First-principles data

compound  space group  case  functional  remark  result
MoSi  P213  (001) surface, 9.7 Å film  r²SCAN  -  theoretical band gap 0.00 eV
hexagonal LiO  P63/mmc  neutral Li interstitial, 32-atom cell  LDA  -  net spin moment of the cell 1 μB; largest spin moment on one atom 0.384 μB
cubic scandium nitride  -  neutral scandium-site vacancy (VSc), 32-atom cell  PBEsol  -  density of states within about 0.4 eV of the Fermi level 0.263 states/eV per atom
(100) ordered MoAs0.5P0.5 surface  No. 31  6.5 Å film  r²SCAN  -  density of states within about 0.2 eV of the Fermi level 0.705 states/eV per atom
CdGeI4  No. 6  nanosheet, 1 layer  LDA  doubtful: it includes the strain energy of another functional's geometry  formation energy -0.72 eV per atom
ordered In0.5Al0.5N  No. 156  -  r²SCAN  -  volume 12.9 Å³ per atom
(0001) 4H-germanium surface  No. 194  20.0 Å film, hydrogen-capped  LAK  -  ionization energy 4.49 eV
(100) ordered In0.75Ga0.25Te surface  No. 121  4.1 Å film  r²SCAN  doubtful: it includes the strain energy of another functional's geometry  surface energy 0.18 J/m²
ordered W0.75Mo0.25S2  No. 25  neutral tungsten-site vacancy (VW) (site 2 of 3), 24-atom cell, from the pure elements  r2SCAN+D3(BJ)  -  formation energy 6.61 eV
B2PN  Cm  -  PBE  -  hole mass (harmonic mean over directions) 0.471 m_e
ordered HfS0.5Se1.5  No. 164  nanosheet, 2 layers  PBE+D3(BJ)  -  electron affinity 5.11 eV
WMo2VS8  No. 44  neutral sulfur-site vacancy (v(S)) (site 2 of 4), 24-atom cell  LDA  -  density of states within about 0.4 eV of the Fermi level 0.258 states/eV per atom; net spin moment of the cell 0.002 μB; largest spin moment on one atom 0.001 μB